First-principles data

compound; space group; theory; mean Bader charge (Hf) [e]; mean Bader charge (Rh) [e]; mean Bader charge (Sb) [e]
Hf₂Rh₅Sb; Pbam; r²SCAN; 1.78; -0.78; 0.32